Computed values

With DD-PBE0 on HSE06 geometries, we obtain for O on N's site next to P on Si's site in β-Si3N4 (P63/m) (charge -1, spin 1/2, on the N site with 3 Si at a mean 1.73 Å, about C1 symmetry) (remark: this charge is never the stable one) a net spin magnetization summed over all N sites of 0.32 electrons, a net spin magnetization summed over all O sites of 0.00 electrons, a net spin magnetization summed over all P sites of 0.58 electrons and a net spin magnetization summed over all Si sites of 0.11 electrons.
With PBEsol on HSE06 geometries, we obtain for Zn on Si's site in Si2N2O (Cmc21) (charge -1, spin 1/2, about C1 symmetry) a net spin magnetization summed over all N sites of 0.84 electrons, a net spin magnetization summed over all O sites of 0.09 electrons, a net spin magnetization summed over all Si sites of 0.02 electrons and a net spin magnetization summed over all Zn sites of 0.05 electrons.